DFT results

Mg<sub>4</sub>Ru<sub>5</sub>P<sub>2</sub> (Pbam, no. 55) by r2SCAN => mean Bader basin volume (Mg) 5.8 Å³, mean Bader basin volume (Ru) 22.9 Å³, mean Bader basin volume (P) 13.1 Å³
KAgPuBr5 (C2/c) by r²SCAN+U => mean Bader basin volume (K) 24.2 Å³, mean Bader basin volume (Ag) 25.0 Å³, mean Bader basin volume (Pu) 21.8 Å³, mean Bader basin volume (Br) 42.3 Å³
Mn<sub>2</sub>O<sub>3</sub>F (Amm2, no. 38) by r²SCAN+U => mean Bader basin volume (Mn) 7.3 Å³, mean Bader basin volume (O) 12.0 Å³, mean Bader basin volume (F) 11.6 Å³
double perovskite Dy<sub>2</sub>NiMnO<sub>6</sub> by r²SCAN+U => mean Bader basin volume (Dy) 12.7 Å³, mean Bader basin volume (Ni) 8.2 Å³, mean Bader basin volume (Mn) 6.5 Å³, mean Bader basin volume (O) 11.3 Å³
Nb<sub>3</sub>MoGa (Imma, no. 74) by r2SCAN => mean Bader basin volume (Nb) 16.3 Å³, mean Bader basin volume (Mo) 18.7 Å³, mean Bader basin volume (Ga) 16.7 Å³
HfTi<sub>2</sub>Bi (P4/mmm, no. 123) by r2SCAN => mean Bader basin volume (Hf) 21.4 Å³, mean Bader basin volume (Ti) 15.4 Å³, mean Bader basin volume (Bi) 28.8 Å³
SrAuGa6 (P4/mmm) by r2SCAN => mean Bader basin volume (Sr) 19.4 Å³, mean Bader basin volume (Au) 23.9 Å³, mean Bader basin volume (Ga) 19.6 Å³
RbNpTeSe (R3m, no. 160) by r²SCAN+rVV10 => mean Bader basin volume (Rb) 29.5 Å³, mean Bader basin volume (Np) 23.5 Å³, mean Bader basin volume (Te) 48.0 Å³, mean Bader basin volume (Se) 39.7 Å³
Ba<sub>2</sub>Fe<sub>4</sub>CP<sub>3</sub> (Amm2, no. 38) by r2SCAN => mean Bader basin volume (Ba) 25.3 Å³, mean Bader basin volume (Fe) 11.6 Å³, mean Bader basin volume (C) 15.4 Å³, mean Bader basin volume (P) 22.1 Å³
Zr<sub>2</sub>Fe<sub>5</sub>B<sub>4</sub> (Fmmm, no. 69) by r2SCAN => mean Bader basin volume (Zr) 13.2 Å³, mean Bader basin volume (Fe) 11.3 Å³, mean Bader basin volume (B) 9.6 Å³
La<sub>3</sub>AuAl<sub>3</sub>Ge<sub>2</sub> (P-62m, no. 189) by r2SCAN => mean Bader basin volume (La) 22.9 Å³, mean Bader basin volume (Au) 32.1 Å³, mean Bader basin volume (Al) 16.9 Å³, mean Bader basin volume (Ge) 28.9 Å³
AlN (aluminium nitride) (Fm-3m, no. 225) by r2SCAN => mean Bader basin volume (Al) 3.2 Å³, mean Bader basin volume (N) 13.2 Å³
Ba2SnGeN (P21/m) by r²SCAN+rVV10 => mean Bader basin volume (Ba) 28.9 Å³, mean Bader basin volume (Sn) 42.8 Å³, mean Bader basin volume (Ge) 24.5 Å³, mean Bader basin volume (N) 18.9 Å³
C<sub>12</sub>H<sub>17</sub>Cl<sub>3</sub>N<sub>2</sub>Pd (P-1, no. 2) by r²SCAN+rVV10 => mean Bader basin volume (N) 9.6 Å³, mean Bader basin volume (H) 6.2 Å³, mean Bader basin volume (Pd) 18.4 Å³, mean Bader basin volume (C) 9.5 Å³, mean Bader basin volume (Cl) 31.5 Å³
Mg3Rh2Al7 (C2/c) by r2SCAN => mean Bader basin volume (Mg) 6.7 Å³, mean Bader basin volume (Rh) 38.6 Å³, mean Bader basin volume (Al) 16.5 Å³
Li<sub>2</sub>CaGeSe<sub>4</sub> (I-42m, no. 121) by r2SCAN => mean Bader basin volume (Li) 3.9 Å³, mean Bader basin volume (Ca) 15.3 Å³, mean Bader basin volume (Ge) 14.4 Å³, mean Bader basin volume (Se) 36.7 Å³
CsRbFe2Cl8 (C2/m) by r²SCAN+U+rVV10 => mean Bader basin volume (Cs) 38.7 Å³, mean Bader basin volume (Rb) 28.9 Å³, mean Bader basin volume (Fe) 11.2 Å³, mean Bader basin volume (Cl) 34.3 Å³
Pd2RuF8 (C2/m) by r2SCAN => mean Bader basin volume (Pd) 14.8 Å³, mean Bader basin volume (Ru) 10.5 Å³, mean Bader basin volume (F) 13.1 Å³
Ca4GeSb (P4/mmm) by r2SCAN => mean Bader basin volume (Ca) 17.3 Å³, mean Bader basin volume (Ge) 59.9 Å³, mean Bader basin volume (Sb) 63.2 Å³
BaCu<sub>4</sub>TiO(PO<sub>4</sub>)<sub>4</sub> (P42<sub>1</sub>2, no. 90) by r²SCAN+U => mean Bader basin volume (Ba) 24.4 Å³, mean Bader basin volume (Cu) 10.8 Å³, mean Bader basin volume (Ti) 7.8 Å³, mean Bader basin volume (P) 2.7 Å³, mean Bader basin volume (O) 14.2 Å³
TiVGaN (P-3m1, no. 164) by r2SCAN => mean Bader basin volume (Ti) 9.6 Å³, mean Bader basin volume (V) 9.7 Å³, mean Bader basin volume (Ga) 19.1 Å³, mean Bader basin volume (N) 10.4 Å³
FeCoPt<sub>3</sub> (P2<sub>1</sub>/m, no. 11) by r2SCAN => mean Bader basin volume (Fe) 9.7 Å³, mean Bader basin volume (Co) 10.2 Å³, mean Bader basin volume (Pt) 16.7 Å³
chalcopyrite copper aluminum telluride by r²SCAN+rVV10 => mean Bader basin volume (Cu) 16.9 Å³, mean Bader basin volume (Al) 8.6 Å³, mean Bader basin volume (Te) 41.3 Å³
NbV<sub>2</sub>Au<sub>2</sub> (I4/mmm, no. 139) by r2SCAN => mean Bader basin volume (Nb) 17.3 Å³, mean Bader basin volume (V) 12.1 Å³, mean Bader basin volume (Au) 20.0 Å³